First-principles data

Formula	Theory	Remark	Common logarithm of the high-pressure limiting rate coefficient in cm³ molecule⁻¹ s⁻¹ at 100 °C	Common logarithm of the high-pressure limiting rate coefficient in cm³ molecule⁻¹ s⁻¹ at 200 °C	Common logarithm of the high-pressure limiting rate coefficient in cm³ molecule⁻¹ s⁻¹ at 300 °C	Common logarithm of the high-pressure limiting rate coefficient in cm³ molecule⁻¹ s⁻¹ at 400 °C
addition reaction OsO4 + SiH2Cl2 → OsO3(SiH2ClO)Cl in the gas phase	transition-state theory with Eckart tunneling on PW6B95-D3(BJ)//ωB97X-D3(BJ)	not checked against measurements; may be far slower at low pressure	-28.7	-25.6	-23.5	-22.1